Simulation summary

With DFT (PBEsol), we obtain for hexagonal Zr3Ru2NiGa3 in P-62m, #189 an energy of formation of -0.65 eV per atom.

With DFT (PBEsol), we obtain for tetragonal ordered Zn0.5Mg0.5S in P4/mmm, #123 an energy of formation of -1.02 eV per atom.

With GAM, we obtain for rhombohedral ordered Mg0.25Cd0.5Zn0.25S in R3m, #160 an energy of formation of -0.69 eV per atom.

Calculations on monoclinic In2Al2N3As in Cm, #8 with DFT (r2SCAN) yield an energy of formation of -0.50 eV per atom.

With MACE-MPA-0 (machine-learned potential), we obtain for trigonal V2Ru in P-3m1, #164 an energy of formation of -0.29 eV per atom.

With hybrid DFT (HSE06), we obtain for Sr2Pt2Sn in Immm (remark: doubtful: it includes the strain energy of another functional's geometry) an energy of formation of -0.92 eV per atom.

Calculations on InSnCu4 in F-43m with MS0 yield an energy of formation of -0.01 eV per atom.

Calculations on monoclinic ZnCd5Se6 in C2, #5 with PET-OMat-S (machine-learned potential) yield an energy of formation of -0.52 eV per atom.

With RPA@r2SCAN, we obtain for tetragonal Na3H2F in I4/mmm, #139 an energy of formation of -1.20 eV per atom.

Calculations on tetragonal FeAgNi in I4mm, #107 with BLYP (remark: doubtful: it includes the strain energy of another functional's geometry) yield an energy of formation of 0.27 eV per atom.

Calculations on rhombohedral GeAs2Te4 in R-3m, #166 with DFT (LDA) yield an energy of formation of -0.04 eV per atom.

With SCAN+rVV10, we obtain for Ti2SSe2Te in P3m1 an energy of formation of -1.23 eV per atom.

With LAK, we obtain for GeSiCSn in P3m1 (remark: doubtful: it includes the strain energy of another functional's geometry) an energy of formation of 0.41 eV per atom.

With rev-vdW-DF2, we obtain for orthorhombic Hf5Sc3In in Fmm2, #42 (remark: doubtful: it includes the strain energy of another functional's geometry) an energy of formation of -0.09 eV per atom.

With DFT (PBEsol), we obtain for tetragonal KMgAgTe2 in I-4m2, #119 an energy of formation of -0.73 eV per atom.

With DFT (LDA), we obtain for cubic Ti3SnH in Pm-3m, #221 an energy of formation of -0.53 eV per atom.

With rMS-RPBEl, we obtain for rhombohedral Mg3Pb4S7 in R-3m, #166 (remark: doubtful: it includes the strain energy of another functional's geometry) an energy of formation of -0.78 eV per atom.

Calculations on tetragonal AgGa3As2S2 in P-4m2, #115 with DFT (PBEsol) yield an energy of formation of -0.38 eV per atom.

With DFT (PBEsol), we obtain for Al3InS4Se2 in Cm an energy of formation of -0.87 eV per atom.

With DFT (r2SCAN), we obtain for tetragonal KLi2SbSe4 in I-42m, #121 an energy of formation of -0.96 eV per atom.

With r2SCAN+D3(BJ), we obtain for tetragonal ordered HgS0.5Se0.5 in I-42d, #122 an energy of formation of -0.25 eV per atom.

Calculations on tetragonal ScZn2In in P4/mmm, #123 with DFT (r2SCAN) yield an energy of formation of -0.33 eV per atom.

With optB86b-vdW, we obtain for BaInAu2Zn in I-4m2 an energy of formation of -0.53 eV per atom.

Calculations on orthorhombic CsLi2F3 in Immm, #71 with hybrid DFT (HSE06) yield an energy of formation of -2.88 eV per atom.

Calculations on tetragonal ordered HfTa0.5Nb0.5Ge in P-4m2, #115 with revTPSS yield an energy of formation of -0.68 eV per atom.

Calculations on Sc6AlN7 in R-3 with PET-OMat-S (machine-learned potential) yield an energy of formation of -1.82 eV per atom.

With r2SCAN-L, we obtain for monoclinic Ga3AlN2SbP in Cm, #8 an energy of formation of -0.18 eV per atom.

Calculations on tetragonal Ti2Mo2Pt in I4/mmm, #139 with rSCAN (remark: doubtful: it includes the strain energy of another functional's geometry) yield an energy of formation of -0.55 eV per atom.

With revTPSS, we obtain for orthorhombic YBiO2Se in Cmcm, #63 (remark: doubtful: it includes the strain energy of another functional's geometry) an energy of formation of -2.12 eV per atom.

With WC, we obtain for tetragonal KAg2PSe4 in I-42m, #121 an energy of formation of -0.35 eV per atom.

With MACE-MPA-0 (machine-learned potential), we obtain for orthorhombic La2AuSi in Pmmm, #47 (remark: doubtful: it relaxed to a cell whose proportions differ from the given one's by over 8%) an energy of formation of -0.66 eV per atom.

With DFT (r2SCAN), we obtain for monoclinic ordered Cd0.75Hg0.25SbAs0.25P0.75 in Cm, #8 an energy of formation of 0.15 eV per atom.